First-principles data

WC gives the (10-10) surface of Pt5Al (space group P-62m) (12.4 Å film) a WF of 5.31 eV.

r2SCAN+rVV10 gives the (010) surface of SiC (space group Amm2) (9.4 Å film) a WF of 4.56 eV. As measured, SiC (phase not stated) has a work function of 3.5 eV (effective Richardson value, thermionic emission).

r2SCAN+D3(BJ) gives the (100) face of tetragonal HfGe2BiO8 (space group I-4m2) (film 3.4 angstroms in thickness) (remark: doubtful) a WF of 7.23 eV.

r2SCAN+rVV10 predicts that the (100) face of orthorhombic FeZr3 (space group Cmcm) (film 4.9 angstroms in thickness) has a WF of 3.38 eV.

hybrid DFT (HSE06) gives the (010) face of orthorhombic Mn2TaB4 (space group Immm) (film 7.8 angstroms in thickness) (remark: doubtful) a WF of 4.83 eV.

hybrid DFT (HSE06) predicts that the (100) surface of TiAlN (space group I-4m2) (8.3 Å film) has a WF of 3.30 eV.

DFT (PBEsol) gives the (110) face of monoclinic Ag2Pd5 (space group C2/c) (film 9.0 angstroms in thickness) a WF of 4.82 eV.

TASK predicts that a (110)-oriented film of FeSi (t ≈ 14 Å, outermost Fe atoms replaced with Ru) has a WF of 4.67 eV.

DFT (PBEsol) predicts that the (001) face of tetragonal TaHfC2 (space group P4/nmm) (film 9.0 angstroms in thickness) has a WF of 3.49 eV.

DFT (PBEsol) predicts that the (100) surface of Ti3MoC4 (space group I4/mmm) (4.3 Å film) has a WF of 3.73 eV.

MS-PBEl gives the (010) face of orthorhombic Ni5Ti (space group Cmmm) (film 10.5 angstroms in thickness) a WF of 4.44 eV.

hybrid DFT (HSE06) predicts that the (100) face of tetragonal Al2CuNiLa (space group P4/nmm) (film 10.6 angstroms in thickness) has a WF of 3.67 eV.